At the TASK level, the (110) surface of In2SnSe (I-42d) (9.0 Å film) shows an EA of 3.3 eV.
At the AM05 level, a Zr-on-Ga substitution in chromium gallium carbide MAX phase (1 in 8) shows a density of states within about 0.4 eV of the Fermi energy of 0.845 states/eV per atom.